DFT results

formula; space group; system; theory; remark; result
(110)-oriented Ir3Se2Te4 surface; C2/m; film thickness 3.9 Å; r²SCAN; -; density of states within about 0.2 eV of the Fermi energy 0.642 states/eV per atom
NiAuSn4; P4/mmm; (101) surface, 14.9 Å film; HSE; doubtful; density of states within about 0.2 eV of the Fermi energy 0.391 states/eV per atom
Rh8V; -; slab model of the (100) surface, approx. thickness: 8 Å, orientation: {110} (parent cubic basis), substitution: Ir for outermost Rh; GGA-PBEsol; -; density of states within about 0.2 eV of the Fermi energy 1.220 states/eV per atom
(110)-oriented SnPd5 surface; Cmme; film thickness 9.1 Å; WC; -; density of states within about 0.2 eV of the Fermi energy 0.801 states/eV per atom
TaNbN2; P-62m; (10-10) surface, 10.3 Å film; HSE; -; density of states within about 0.2 eV of the Fermi energy 0.300 states/eV per atom
ZnNi4; -; slab model of the (110) surface, approx. thickness: 12 Å, orientation: {210} (parent cubic basis), substitution: Co for outermost Ni; HSE; -; "density of states within about 0.2 eV of the Fermi energy 0.244 states/eV per atom; spin polarization P close to the Fermi level 3.09 %; maximum atom-resolved spin moment 2.356 μB"
(10-10)-oriented MoTaAs2 surface; P-3m1; film thickness 8.6 Å; r²SCAN; -; density of states within about 0.2 eV of the Fermi energy 0.755 states/eV per atom
(11-20)-oriented NbTa2HfC4 surface; R3m; film thickness 4.8 Å; GGA-PBEsol; -; density of states within about 0.2 eV of the Fermi energy 0.647 states/eV per atom
(11-20)-oriented Zr2S3 surface; R-3; film thickness 9.2 Å; r²SCAN; -; density of states within about 0.2 eV of the Fermi energy 0.382 states/eV per atom
(110)-oriented GaRuMg surface; I4mm; film thickness 6.7 Å; r²SCAN; -; density of states within about 0.2 eV of the Fermi energy 0.562 states/eV per atom
(10-10)-oriented AlHf2B6 surface; P6/mmm; film thickness 9.2 Å; HSE; -; density of states within about 0.2 eV of the Fermi energy 0.290 states/eV per atom
Ba2PtSi; R3m; -; r²SCAN; -; "density of states within about 0.2 eV of the Fermi energy 0.706 states/eV per atom; Fermi-surface average of v_F 2.903 10⁵ m/s"
ZrNbGa; I4/mmm; (100) surface, 5.7 Å film; HSE12s; -; density of states within about 0.2 eV of the Fermi energy 0.962 states/eV per atom
(110)-oriented CuHf3 surface; P4/mmm; film thickness 4.4 Å; HSE; -; density of states within about 0.2 eV of the Fermi energy 0.624 states/eV per atom
Cu3ZrHf; Cmcm; -; r²SCAN; -; density of states within about 0.2 eV of the Fermi energy 0.687 states/eV per atom
(10-10)-oriented Sc2GeS surface; R-3m; film thickness 6.4 Å; GGA-PBEsol; -; density of states within about 0.2 eV of the Fermi energy 0.661 states/eV per atom